DFT results

rev-vdW-DF2 run on adsorption system AlH3(N(CH3)3) on tungsten (110) finished: shortest Al-W distance (adsorbate Al, surface W) = 2.59 Å, shortest H-W distance (adsorbate H, surface W) = 1.84 Å, Al–N bond length in the adsorbate = 2.00 Å, C–N bond length in the adsorbate = 1.49 Å, maximum Al–H bond distance in the adsorbate = 1.81 Å
r²SCAN+rVV10 run on AlMe2Cl adsorbed on bare tetragonal W2N(001), of the β-Mo2N type, coverage 0.68 per nm², intact (remark: the surface is metastable, as it has a lower form) finished: shortest adsorbate–surface Al–W distance = 2.58 Å, shortest adsorbate–surface Cl–W distance = 2.54 Å, shortest adsorbate–surface C–W distance = 2.30 Å, maximum change in Al–C bond length upon adsorption = 0.334 Å, maximum change in Al–Cl bond length upon adsorption = 0.280 Å, maximum change in C–H bond length upon adsorption = 0.026 Å